When a neutral N monovacancy in ordered Zr0.5Ti0.5N in R-3m (relative to the pure elements, supercell of 28 atoms) is calculated with PET-OMAD-S (machine-learned potential), the energy of formation is 2.93 eV.
When a (0001)-oriented surface of alpha-quartz-type beryllium difluoride (8.8 Å thick layer) is calculated with LDA, the VBM depth below vacuum is 9.22 eV.
When a 2D sheet of Al6SSe3Te2 is calculated with PBE+D3(BJ) (remark: doubtful), the electron affinity is 3.66 eV.
We ran PBEsol on the (001) surface of AgCu in C2/m (12.9 Å film) and found that its vacuum work function is 4.48 eV.